| crystal | symmetry | system | theory | shear component of the Cauchy stress at an imposed shear strain of 1.4% [GPa] | shear component of the Cauchy stress at an imposed shear strain of 3.5% [GPa] | shear component of the Cauchy stress at an imposed shear strain of 7% [GPa] | shear component of the Cauchy stress at an imposed shear strain of 10.5% [GPa] | shear component of the Cauchy stress at an imposed shear strain of 14% [GPa] | shear component of the Cauchy stress at an imposed shear strain of 17.5% [GPa] |
|---|---|---|---|---|---|---|---|---|---|
| AlN | P6_3mc | ordered Y-for-Al substitution (1 per 6 Al sites), wurtzite structure, neutral Al5YN6 cell of symmetry P31m, in shear on (10-10) along [-12-10], other stresses relaxed | r2SCAN | 1.33 | 3.31 | 6.44 | 9.26 | 11.6 | 13.5 |
| cubic Si | Fd-3m | in shear on (111) along [1-10], other stresses relaxed | RPBE | 0.77 | 1.91 | 3.76 | 5.41 | 6.74 | 7.72 |